First-principles data

Q: What does HSE give for Ce_Si in tetragonal GeSi₃ [No. 115] (ordered alloy, Wyckoff 2g, site coordination 2 Si + 2 Ge, d_avg = 2.38 Å)?
A: The nearest-neighbor Ce-Si distance (charge state +1) is 2.75 Å, the off-centre displacement of the Ce atom at charge +1 is 1.05 Å, the nearest-neighbor Ce-Si distance (charge state 0) is 2.77 Å, the off-centre displacement of the Ce atom at charge 0 is 1.02 Å, the nearest-neighbor Ce-Si distance (charge state -1) is 2.82 Å and the off-centre displacement of the Ce atom at charge -1 is 1.11 Å.